{"compound": "amorphous SiO2 with 4.1 OH/nm²", "system": "reaction O-H* + MoO2Cl2 → O-MoO2Cl* + HCl at a full inhibitor layer of acetic acid (bound by AcOH + OH* → C2H3O2* + H2O; 3.4 per nm²), less one molecule per cell,, simulation cell cross-section 1.45 nm²", "method": "HSE06-D3(BJ)//r2SCAN+rVV10", "remark": "not checked against measurements; one patch of a glass that a learned potential made; the separated products may be too high; the slab has a lower form", "energy of the separated products relative to the separated reactants [eV]": -0.06}
{"compound": "amorphous form of In2O3", "system": "In atom (bonded to 6 O; 2.66 Å from the defect) at an O vacancy (charge +2; the missing O was bonded to 4 In; nearest metals In at 2.0 Å, In at 2.4 Å, In at 2.5 Å, In at 2.7 Å and In at 3.2 Å)", "method": "HSE06 on r2SCAN geometries", "remark": "such values missed their lab check, which had only other elements; a learned potential made the glass; includes a lasting rearrangement of the glass; the sign means little, as η is near 1", "¹¹⁵In quadrupole coupling C_Q (eQV_zz/h) [MHz]": 162}